Simulation summary

Ho4OsCu3 in Cmmm by r²SCAN => ρ_calc 10.80 g/cm³, energy above the lowest-energy combination of other phases 6 meV/atom, total density of states (TDOS) at E_F 0.53 per eV per atom
ZnCN2 in R-3m by GGA-PBE => ρ_calc 3.98 g/cm³, energy above the lowest-energy combination of other phases 94 meV/atom, atomisation energy per atom 4.84 eV/atom
HgPdS2 in C2/m by r2SCAN+rVV10 => ρ_calc 7.37 g/cm³, energy above the lowest-energy combination of other phases 27 meV/atom, atomisation energy per atom 3.16 eV/atom
TaRe2P2 in P6_3/mmc by GGA-PBE => ρ_calc 13.79 g/cm³, energy above the lowest-energy combination of other phases 135 meV/atom, atomisation energy per atom 6.58 eV/atom, total density of states (TDOS) at E_F 0.32 per eV per atom
Y4CO2Se2 in R-3m by r²SCAN => ρ_calc 5.52 g/cm³, energy above the lowest-energy combination of other phases 3 meV/atom, atomisation energy per atom 6.39 eV/atom
elpasolite Cs2KAlF6 in Fm-3m by r²SCAN => ρ_calc 4.25 g/cm³, energy above the lowest-energy combination of other phases -34 meV/atom, atomisation energy per atom 4.57 eV/atom
GeIrS in P21/c by r²SCAN => ρ_calc 9.91 g/cm³, energy above the lowest-energy combination of other phases 17 meV/atom, atomisation energy per atom 5.18 eV/atom
CuCo2S3 in Imm2 by r²SCAN => ρ_calc 4.44 g/cm³, energy above the lowest-energy combination of other phases 32 meV/atom, atomisation energy per atom 4.14 eV/atom, total density of states (TDOS) at E_F 0.66 per eV per atom
copper(I) perrhenate (CuReO4) in I-4 by GGA-PBEsol => ρ_calc 3.42 g/cm³; vs experimental value: CuReO4 (phase not stated): density = 5.7 g/cm³
tetragonal Ba2YCu3O6 in P4/mmm by r²SCAN => ρ_calc 6.13 g/cm³, energy above the lowest-energy combination of other phases -17 meV/atom, atomisation energy per atom 5.21 eV/atom; vs experimental value: density = 6.19 g/cm³ (tetragonal oxygen-defect perovskite, single crystal, X-ray density from cell, single-crystal X-ray diffraction)
ScTiO3 in R3c by r²SCAN => ρ_calc 4.24 g/cm³, energy above the lowest-energy combination of other phases 52 meV/atom, atomisation energy per atom 6.91 eV/atom, total density of states (TDOS) at E_F 0.16 per eV per atom
LiCuNbO4 in C2/c by r²SCAN => ρ_calc 4.74 g/cm³, energy above the lowest-energy combination of other phases 79 meV/atom, atomisation energy per atom 5.46 eV/atom